Simulation summary

At the r²SCAN level, missing O atom near the interface of amorphous Al2O3 with amorphous In3GaZn2O8 (4-coordinated site (all Al) in a-Al2O3, 3.3 Å away from interface 1, E_F at the top of the a-In3GaZn2O8 valence band, μ set by molecular O2) (remark: one site in one model; not converged with the cell's size; a lower structure may be missing; not checked against measurements) shows a formation energy of the +2 charge state of 1.15 eV.
At the LC-ωPBE-D3(BJ)/SMD//B3LYP-D4 level, the aqueous oxidation of the Si-Si bond of Si(SiH3)(PH2)(OH)-SiH3 (a cluster model of silicon with phosphorus) by peracetic acid (3 more waters included explicitly, 1 mol dm⁻³ etchant, oxidation proceeds stepwise) (remark: this method missed its lab check) shows a G_rel of the reactant complex (RC) at 25 °C, with the infinitely separated reactants set to zero of 19.0 kJ mol⁻¹, a ΔG_TS1 referenced to the separate reactants (Si–O bond making and H transfer, T = 25 °C) of 77.9 kJ mol⁻¹, a ΔG(separated reactants → intermediate adduct) at 25 °C of 78.5 kJ mol⁻¹, a Gibbs free energy of TS2 (Si–O bond formation, Si–Si and O–O bond cleavage) relative to the separated reactants at 25 °C of 106.2 kJ mol⁻¹ and a ΔG(separated reactants → product complex) at 25 °C of -499.5 kJ mol⁻¹.